Simulation summary

At the DFT (r2SCAN) level, the (10-1) surface of GeMoO4 [P2/c] shows a surface energy of 0.67 J/m².